Calculated properties

1. amorphous SiCN:H dielectric whose H atomic fraction is 39% (represented by Si$_{36}$N$_{22}$C$_{28}$H$_{54}$), reaction Si-N + H2O → Si-OH + H-N of one molecule with one Si-N bond, at one 1.77 Å bond picked as typical, with the attacked Si bonded to 1 N and 3 C, and the leaving N to 3 Si at angles of 113° and 119° to the bond, at the transition state: r2SCAN+rVV10 (remark: the glass is a bond-switching model) imaginary wavenumber with the rest of the glass held still 656 cm-1, distance from the attacked Si to the leaving N 2.14 Å, distance from the attacked Si to the molecule's O 1.98 Å, distance from the molecule's O to the transferred H 1.23 Å, distance from the leaving N to the transferred H 1.22 Å
2. organosilicate glass (SiCOH) with two methyl groups to three Si (modelled as Si27C18O45H54), reaction Si-O + H2O → Si-OH + H-O of one molecule with one Si-O bond, at one 1.63 Å bond picked as typical, with the attacked Si bonded to 3 O and 1 C, and the leaving O to 2 Si at an angle of 145° to the bond, at the transition state: r2SCAN+rVV10 (remark: the glass is a bond-switching model) imaginary wavenumber with the rest of the glass held still 474 cm-1, distance from the attacked Si to the leaving O 2.00 Å, distance from the attacked Si to the molecule's O 1.85 Å, distance from the molecule's O to the transferred H 1.12 Å, distance from the leaving O to the transferred H 1.29 Å
3. Si$_{40}$C$_{44}$H$_{60}$ model of a-SiC:H at 42 at% H, reaction Si-H + HF → Si-F + H2 of one molecule with one Si-H bond, at one 1.5 Å bond picked for a low product, with the attacked Si bonded to 1 H and 3 C, and the leaving H to 1 Si, at the transition state: r2SCAN+rVV10 (remark: the glass is a bond-switching model) imaginary wavenumber with the rest of the glass held still 704 cm-1, distance from the attacked Si to the leaving H 1.80 Å, distance from the attacked Si to the molecule's F 2.16 Å, distance from the molecule's F to the transferred H 1.29 Å, distance from the leaving H to the transferred H 0.89 Å
4. borophosphosilicate glass with three B and two P to 14 Si (modelled as Si28B6P4O75), reaction P-O + H2O → P-OH + H-O of one molecule with one P-O bond, at one 1.58 Å bond picked for a low product, with the attacked P bonded to 4 O, and the leaving O to 1 P and 1 Si at an angle of 122° to the bond, at the transition state: r2SCAN+rVV10 (remark: the glass is a bond-switching model; other bonds change too) imaginary wavenumber with the rest of the glass held still 964 cm-1, distance from the attacked P to the leaving O 1.82 Å, distance from the attacked P to the molecule's O 1.75 Å, distance from the molecule's O to the transferred H 1.14 Å, distance from the leaving O to the transferred H 1.33 Å
5. a-SiOCN containing 11 at.% H (Si$_{40}$O$_{40}$N$_{18}$C$_{10}$H$_{14}$ cell), reaction Si-N + H2 → Si-H + H-N of one molecule with one Si-N bond, at one 1.73 Å bond picked for a low transition state, with the attacked Si bonded to 2 O, 1 N and 1 C, and the leaving N to 3 Si at angles of 107° and 135° to the bond, at the transition state: r2SCAN+rVV10 (remark: the glass is a bond-switching model; the highest of 2 saddles; the attacked bond doesn't fully break) imaginary wavenumber with the rest of the glass held still 162 cm-1, distance from the attacked Si to the leaving N 1.88 Å, distance from the attacked Si to the molecule's attacking H 1.85 Å, distance from the molecule's attacking H to the transferred H 1.78 Å, distance from the leaving N to the transferred H 1.03 Å
6. amorphous Si2N2O, reaction Si-O + H2 → Si-H + H-O of one molecule with one Si-O bond, at one 1.63 Å bond picked for a low transition state, with the attacked Si bonded to 3 O and 1 N, and the leaving O to 2 Si at an angle of 120° to the bond, at the transition state: r2SCAN+rVV10 (remark: a learned potential made the glass; the attacked bond doesn't fully break) imaginary wavenumber with the rest of the glass held still 1219 cm-1, distance from the attacked Si to the leaving O 1.80 Å, distance from the attacked Si to the molecule's attacking H 1.71 Å, distance from the molecule's attacking H to the transferred H 1.00 Å, distance from the leaving O to the transferred H 1.25 Å
7. organosilicate glass (SiCOH) with CH3/Si = 1/3 (Si$_{30}$C$_{10}$O$_{55}$H$_{30}$ model), reaction Si-CH3 + HF → Si-F + CH4 of one molecule with one Si-CH3 bond, saddle-point configuration for scission of one 1.83 Å bond selected as typical, 3 O and 1 C on the attacked Si, 3 H and 1 Si on the outgoing C, whose other bonds start at 110°, 111° and 112° to it: r2SCAN+rVV10 (remark: the glass is a bond-switching model) imaginary wavenumber with the rest of the glass held still 695 cm-1, distance from the attacked Si to the leaving C 2.07 Å, distance from the attacked Si to the molecule's F 1.92 Å, distance from the molecule's F to the transferred H 1.24 Å, distance from the leaving C to the transferred H 1.29 Å
8. fluorosilicate glass (SiOF) with 7 atomic percent fluorine (model composition Si$_{36}$F$_8$O$_{68}$), reaction Si-O + HF → Si-F + H-O of one molecule with one Si-O bond, transition state for attack on a representative 1.63 Å Si–O bond, attacked Si coordinated by 4 O, leaving O by 2 Si at 130° to that bond: r2SCAN+rVV10 (remark: the glass is a bond-switching model) imaginary wavenumber with the rest of the glass held still 302 cm-1, distance from the attacked Si to the leaving O 1.77 Å, distance from the attacked Si to the molecule's F 2.02 Å, distance from the molecule's F to the transferred H 1.26 Å, distance from the leaving O to the transferred H 1.10 Å
9. amorphous SiCN:H dielectric whose H atomic fraction is 21% (represented by Si$_{46}$N$_{32}$C$_{26}$H$_{28}$), reaction Si-H + NH3 → Si-NH2 + H2 of one molecule with one Si-H bond, at one 1.49 Å bond picked for a low transition state, with the attacked Si bonded to 1 H and 3 N, and the leaving H to 1 Si, at the transition state: r2SCAN+rVV10 (remark: the glass is a bond-switching model; other bonds change too; the highest of 2 saddles) imaginary wavenumber with the rest of the glass held still 761 cm-1, distance from the attacked Si to the leaving H 2.61 Å, distance from the attacked Si to the molecule's N 1.79 Å, distance from the molecule's N to the transferred H 1.29 Å, distance from the leaving H to the transferred H 1.03 Å
10. phosphorus-doped oxide (PSG) with 1 P per 8 Si (Si$_{32}$P$_4$O$_{74}$ cell), reaction Si-O + HF → Si-F + H-O of one molecule with one Si-O bond, at one 1.63 Å bond picked for a low product, with the attacked Si bonded to 4 O, and the leaving O to 2 Si at an angle of 156° to the bond, at the transition state: r2SCAN+rVV10 (remark: the glass is a bond-switching model) imaginary wavenumber with the rest of the glass held still 279 cm-1, distance from the attacked Si to the leaving O 1.83 Å, distance from the attacked Si to the molecule's F 1.99 Å, distance from the molecule's F to the transferred H 1.25 Å, distance from the leaving O to the transferred H 1.12 Å